First-principles data

RPBE on rescaled PBEsol geometries predicts that the step along [3-31] on the (110) surface of WSi2 (C11b structure, unreconstructed, one layer high, from the vicinal (4 3 -3) surface with terraces 7.9 Å wide) (remark: the same calculation in r2SCAN+rVV10 missed its lab check) has a step energy per repeat unit along the edge of 801 meV and a formation energy per unit length of step edge of 101.0 meV/Å.
r2SCAN+rVV10 predicts that one H2O molecule in a-HfSiO4 (at the TS, bottleneck of one cell, ring = 7 Si + 7 O, d(bottleneck center–nearest atom) = 2.25 Å in the unperturbed host, guest–host d_min = 2.01 Å for H···O) (remark: a learned potential made the glass; for the intact gas, which may also react with the glass; one of the path's saddles is unconfirmed, so the barrier may be too low; a lower path may be missing) has a net molecular charge (Bader) of 0.01 e, a longest intramolecular bond length of 0.973 Å, a maximum atomic displacement of the glass of 0.50 Å and a glass strain energy of 0.53 eV.
HSE06 (relaxed in HSE06) predicts that a peroxide defect formed by hole self-trapping (charge state +2) in amorphous In-Ga-Zn-O (In:Ga:Zn = 3:1:1) (on atoms at most a few Å from an O site at the VB maximum, starting bond distances to Zn/In/In = 1.96/1.99/2.23 Å, E_C − E_F = 0, ref. perfect film) (remark: a learned potential made the glass; not checked against measurements, and a related check on crystals missed; one site in one model) has an energy required to form the defect in charge state +2 of 2.73 eV.
RPBE predicts that interstitial O at the coincidence interface of NiAl(110) with bcc Ta(110) (one solute atom per 0.70 nm², matched at 2:3 surface cells, rotated by 0°, Ta strained by 0.1% and 0.1%) (remark: not checked against measurements; an idealized interface, with no sites tried inside the Ta) has an energy of the solute at its most stable segregation site minus that at an interstitial site in bulk NiAl of -3.40 eV.
r2SCAN+rVV10 predicts that the reaction SiH3CH3(g) → SiH2CH3* + H* (dissociative adsorption) at the two atoms of one dimer (bare Si and bare Si) on clean Si(001)-2×1, with one As atom just under the site (2.36 nm² cell) has a formed Si-Si bond length in the final state (FS) of 2.34 Å and a H–Si distance for the bond formed in the reaction, in the product of 1.49 Å.
PBE0-D3(BJ)//ωB97X-D3(BJ) predicts that the gas-phase dissociation ZnMe(hfac) → Zn(hfac) + CH3 (hfac: hexafluoroacetylacetonato) (remark: not checked against measurements) has a D_0 of 3.07 eV.
rev-vdW-DF2 predicts that Ni(cyclo[C(CHCH3)CHCHCHCH]) adspecies on the (111) surface of nickel has a net QTAIM charge on the adsorbate of -0.30 e, a ΔWF on adsorption, 0.85 nm² per adsorbate of -1.38 eV and a highest harmonic wavenumber of the adsorbate of 3083 cm^-1.
CCSD(T)//ωB97X-D3(BJ) predicts that the gas-phase dissociative electron attachment e⁻ + iPrCp → C8H10 (SMILES CC(C)C1=CC=C[C]1) + H⁻ (parent molecule: isopropylcyclopentadienyl radical) (remark: not checked against measurements) has a thermodynamic energy threshold E_thr at 0 K of 4.12 eV.